DFT results

r2SCAN predicts that VCu8 (I4/mmm) (+1.5% uniaxial deformation along [001]) (remark: not the ground state) has an average DOS within approximately ±0.2 eV of the Fermi level of 0.445 states/eV per atom, a spin polarisation in the vicinity of the Fermi level of 21.42 %, a largest atomic spin magnetic moment of 2.115 Bohr magnetons, a strain energy per atom of 0.701 meV/atom and an applied uniaxial stress (σ > 0 for tension) of 1.405 GPa.

PBEsol gives CuS2O7 (P-1) (at the lattice parameters of CdS2O7) an average nearest-neighbour interatomic distance of 1.521 Å and an average distance from the Cu site to its 6 nearest neighbors of 2.186 Å.

PBEsol predicts that Pb7SnSe8 (Fm-3m) (at the lattice parameters of Pb7SnS8) has a shear modulus (VRH average) of 36.27 GPa, a VRH-averaged elastic modulus E of 94.92 GPa, a c11 of 214.4 GPa, a c12 of 16.80 GPa, a c44 of 15.66 GPa and a Poisson's ratio (Hill) of 0.309.

HSE06 gives H4MnSb3NS6 (R3) (at the lattice parameters of H4MnAs3NS6) a calculated energy gap of 1.97 eV.

rVV10 predicts that C14H10Sb4 (P-1) has an E_f of 0.12 eV per atom.

GW (G0W0 from r²SCAN) predicts that zinc aluminate spinel ((111)-plane biaxial strain: +2.4%) has a calculated lowest direct band-gap energy E_dir of 6.304 eV.

rev-vdW-DF2 predicts that MnPt2Se6 (C2/m) ((110)-layered antiferromagnetic order) has a total magnetic moment per atom of 0.00 Bohr magnetons per atom.

PBEsol gives CaCo3CuB (P6/mmm) ((0001)-plane biaxial strain: -0.75%) a relative change in the (0001) interplanar spacing of 0.652 %.

SevenNet-l3i5 (machine-learned potential) predicts that LiCu2F4 (Fd-3m) has an E_f of -1.79 eV per atom.

SevenNet-l3i5 (machine-learned potential) predicts that Cs2SrSe2O8 (R-3m) has a cell volume per atom of 18.9 Å3/atom.

HSE06 gives Sc2NbB6 (P6/mmm) (remark: doubtful: it includes the strain energy of another functional's geometry) an E_f of -0.98 eV per atom.

PBEsol gives Ta5MoSi4 (P4/m) an average DOS within approximately ±0.2 eV of the Fermi level of 0.578 states/eV per atom.

PBEsol gives Co2Ag2Ir3 (Cm) a total magnetic moment per atom of 0.57 Bohr magnetons per atom.

LDA gives C10H10F6IN2P (C2/m) a calculated energy gap of 3.37 eV.

HSE06 gives GeSb2S2Te2 (Pmm2) a calculated energy gap of 0.00 eV.

r²SCAN+D3(BJ) predicts that ordered InBr1.5I1.5 (P-6) (pressurized to 3 GPa) has a cell volume per atom of 31.8 Å3/atom.